Simulation summary

Compound & Case & Theory & Remark & Result \\
\hline
chlorine-passivated Si(100)-2×1 surface with one chlorine atom on each dimer atom & etch step (*Si)2(*SiCl)SnCl + HCl(g) → (*Si)(*SiCl)SnCl2 + *SiH (HCl breaking the Sn-Si back bond; Sn in place of the reacting Si atom), A$_{cell}$ = 1.18 nm² & transition-state theory on HSE06-D3(BJ)//r2SCAN+rVV10 with a ωB97M-V cluster correction & r2SCAN+rVV10 missed its lab check on barriers; a higher saddle may lie on the way; a lower path may exist & decadic logarithm of the barrier-crossing frequency per vacant site in s⁻¹ from the gas at 1 Torr and 25 °C -26.3; decadic logarithm of the barrier-crossing frequency per vacant site in s⁻¹ from the gas at 1 Torr and 250 °C -13.8; decadic logarithm of the barrier-crossing frequency per vacant site in s⁻¹ from the gas at 1 Torr and 600 °C -7.0; log10 of the rate constant in s⁻¹ for reaction from the adsorbed state at 25 °C -19.8; log10 of the rate constant in s⁻¹ for reaction from the adsorbed state at 250 °C -6.4 \\
α-cristobalite SiO$_{2}$(101) surface with 4.9 NH$_{2}$/nm² & reaction N-H* + ZrCl4 → N-ZrCl3* + HCl (first ligand exchange), A$_{cell}$ = 1.63 nm² & transition-state theory on RPBE//r2SCAN+rVV10 & r2SCAN+rVV10 missed its lab check on barriers; the products lie above the transition state; the surface is metastable, as it has a lower form & log10 of the number of barrier crossings per second per free site from the gas at 1 Torr and 400 °C -7.4 \\